First-principles data

Calculations on Li2Tl2STe3 (C2) (-0.5% biaxial strain in the (001) plane) with HSE06 yield a largest Tl–ligand distance in the first coordination shell of 2.851 Å and an out-of-plane strain ε⊥ for the (001) orientation of 0.531 %.

With rVV10, we obtain for orthorhombic ordered TlI0.5Cl0.5 (Amm2) (+1% biaxial strain parallel to (001)) a largest Tl–ligand distance in the first coordination shell of 3.835 Å and an out-of-plane strain ε⊥ for the (001) orientation of -0.475 %.

With HSE06, we obtain for Rb2TlI3 (Immm) (-0.75% biaxial strain in the (001) plane) a largest Tl–ligand distance in the first coordination shell of 3.636 Å and an out-of-plane strain ε⊥ for the (001) orientation of 0.646 %.

Calculations on orthorhombic K2TlCl3 (Immm) (+1.5% biaxial strain parallel to (100)) with HSE06 yield a largest Tl–ligand distance in the first coordination shell of 3.258 Å and an out-of-plane strain ε⊥ for the (100) orientation of -1.253 %.

With HSE06, we obtain for Tl3TeBr (C2/m) (-1.5% biaxial strain in the (100) plane) a largest Tl–ligand distance in the first coordination shell of 4.190 Å and an out-of-plane strain ε⊥ for the (100) orientation of 1.995 %.

With HSE06, we obtain for monoclinic Ag3Tl2BiO6 (C2/m) (-0.8% biaxial strain parallel to (100)) a largest Tl–ligand distance in the first coordination shell of 2.297 Å and an out-of-plane strain ε⊥ for the (100) orientation of 1.085 %.

With HSE06, we obtain for Li2ScTlS2Se2 (P1) (-1.5% uniaxial strain along [010]) a largest Tl–ligand distance in the first coordination shell of 2.640 Å and an average lateral strain of 0.590 %.